{"compound": "gas-phase oxidative addition Ru(cod)(CO)2 + SiH2Cl2 → Ru(SiH2Cl)(cod)Cl(CO)2", "system": "cod: 1,5-cyclooctadiene", "method": "r2SCAN-D4//ωB97X-D3(BJ)", "remark": "the same calculation in ωB97M-V missed its lab check on activation energies", "activation enthalpy at 298 K relative to the separated reactants on the singlet surface [kJ mol⁻¹]": 1.4}